First-principles data

Cu2SO3 (P21/c); r²SCAN; median energy of the optical transitions: 6.263 eV
Mn2Cu2TeO6 (C2/m); PET-OMat-S (machine-learned potential) (remark: not the ground state); lowest optical phonon at the zone centre (negative if imaginary): -129.8 cm⁻¹